Computed values

Q: What does harmonic transition-state theory on optB88-vdW//rev-vdW-DF2 give for the reaction SiI2CH3* → CH3* + SiI2* on Mo(110) (remark: the same calculation in rev-vdW-DF2 missed its lab check on barriers; a reactant or product has no intact minimum; further bonds break past the saddle)?
A: The 200 °C forward rate constant, log10(k/s⁻¹) is 1.9, the 300 °C forward rate constant, log10(k/s⁻¹) is 3.7 and the 400 °C forward rate constant, log10(k/s⁻¹) is 5.0.

Task: estimate the harmonic transition-state theory on RPBE//rev-vdW-DF2 result for Me-amd* + CH3OH* → HMe-amd* + CH3O* on the Ru(10-11) surface (HMe-amd: N,N'-dimethylacetamidine, Me-amd: N,N'-dimethylacetamidinate).
Answer: log10 of the forward rate constant in site⁻¹ s⁻¹ at 200 °C and unit coverages 7.0, log10 of the forward rate constant in site⁻¹ s⁻¹ at 300 °C and unit coverages 7.9, log10 of the forward rate constant in site⁻¹ s⁻¹ at 400 °C and unit coverages 8.4 and log10(k_rev/s⁻¹) at 300 °C, per site at unit coverages 6.3